First-principles data

Within r2SCAN, Te on S's site in Zn4SeS3 [P-43m] (an ordered alloy) is found to have a distance from the Te atom to its nearest neighbour, Zn (charge +1) of 2.59 Å and a displacement of the Te atom from the lattice site (charge +1) of 0.03 Å.